[r²SCAN] lanthanum zinc aluminum silicide (La3ZnAl3Si2) (space group P-62m, hexagonal), (10-10) face, film thickness 12.5 Å: work function = 2.41 eV
[LDA] molybdenum chromium carbide (Mo3CrC4) (space group Imm2, orthorhombic), (100) face, film thickness 7.1 Å: work function = 4.60 eV